At the r²SCAN level, orthorhombic TbNiSn [Pnma, no. 62] shows a B_0 of 97 GPa.